Simulation summary

The recoil ejection of SiF from the surface of Si(100)-(2×1), with one H on each dimer atom, then modified (H replaced by F: 3.4 per nm²) (kick along the outward normal to the group SiF as a whole, which has 3 Si-Si bonds to the surface and whose Si lies 1.51 Å below the highest atom, 1.18 nm² cell at 0 K) was studied in r²SCAN molecular dynamics (remark: this method missed its lab check on differences between elements' cohesive energies; the threshold for a recoil of one of its atoms alone could be quite different), where its energy threshold for recoil-induced ejection (E_thr) equals 8.46 eV and its E_th(recoil)/E_removal(frozen atoms) equals 1.32.